DFT results

Q: What does r2SCAN+rVV10 give for the removal of one surface atom as SnF4(g) on fluorinated rutile SnO2(110), with 4.7 terminal F and 4.7 bridging F per nm², after replacing 2.3 O per nm² by 2 F each (1.29 nm² cell) (remark: not checked against measurements; a rebuilt layer, which a real surface needn't reach; an upper bound; sensitive to the slab's thickness)?
A: The energy cost of removal at the easiest site found, with any ligands abstracted from the surface is 2.41 eV.

Task: estimate the RPBE//r2SCAN+rVV10 result for the removal of one surface atom as CuCl2(g) on initially bare Cu(100), after adsorbing 7.9 Cl per nm² (1.01 nm² cell) (remark: not checked against measurements; an upper bound).
Answer: energy cost of removal at the easiest site found, with any ligands abstracted from the surface 2.12 eV